Calculated properties

## Si2N2O (Cmc21), vacancy of O, in its lowest form at each charge
HSE06 results
remark: not checked against measurements
(2+/0) level relative to the valence band maximum: 1.34 eV
∂(ε(+2/0) − E_VBM)/∂P: -40 meV/GPa
d(EC − ET)/dp, +2/0 level: 98 meV/GPa

## zinc-blende SiGe (F-43m), F interstitial defect next to a missing Si atom, ordered alloy, total magnetic moment 2 μB for q = -1 and 1 μB for q = -2
HISS results
remark: the same atoms are lower as another defect; the spin is unsure; this method missed its lab check
(-/2-) level relative to the valence band maximum: 1.30 eV
(-/2-) level's depth below the conduction band minimum: 0.05 eV

## diamond cubic Si (Fd-3m), Cl interstitial defect next to a monovacancy, most stable configuration of each charge state
DD-r2SCAN results
remark: the spin is unsure
(2+/+) level relative to the valence band maximum: 0.08 eV
∂(ε(+2/+1) − E_VBM)/∂P: -2 meV/GPa
d(EC − ET)/dp, +2/+1 level: -15 meV/GPa

## Ru adatom on a freestanding 2H-MoS2 monolayer
HSE06 results
remark: such values missed their lab check
(+/0) level relative to the valence band maximum: 1.05 eV
(+/0) level's depth below the conduction band minimum: 1.17 eV
charge-state transition energy E(+1/0) on the absolute vacuum scale: -5.33 eV
(0/-) level relative to the valence band maximum: 2.05 eV
(0/-) level's depth below the conduction band minimum: 0.17 eV
charge-state transition energy E(0/-1) on the absolute vacuum scale: -4.33 eV